ordered AlAs₀.₂₅Sb₀.₇₅ (space group Cm, No. 8), (010) biaxial strain, ε = -0.75% by GGA-PBEsol → theoretical band gap 0.74 eV